Ba2Pd6GeB (space group R-3m) by r²SCAN → bulk elastic modulus 98 GPa